Task: estimate the r²SCAN result for Mn4SnBi3 (space group Pmm2, orthorhombic).
Answer: calculated band gap 0.0 eV

Q: What does r²SCAN give for Ca2Al2(B2O5)(BO3)2 (space group P-1, triclinic)?
A: The ε∞ (r2SCAN) is 2.94.

Task: estimate the r²SCAN result for RbMn3Co2In6 (space group P6/mmm, hexagonal).
Answer: total magnetic moment per atom 0.0 μ_B/atom

Task: estimate the r2SCAN+U result for NiScO2 (space group R-3m).
Answer: maximum local magnetic moment 0.95 μB, magnetic polarization J 0.00 T and FM stabilisation energy against the most favourable competing order -9.4 meV per magnetic atom